Simulation summary

When the aqueous equilibrium [Ru(H2O)6]³⁺ + C3H10N2 ⇌ [Ru(C3H10N2)(H2O)4]³⁺ + 2 H2O (ligand, in any protonation state: 1,3-diaminopropane) is calculated with PBE0-D3(BJ)/SMD//B3LYP-D4 with 12 explicit outer waters (remark: the same calculation in ωB97M-V/SMD missed its lab check; the method's mean absolute error on like measurements is 2.2 log units), the base-10 logarithm of the binding constant K at 25 °C is 23.2.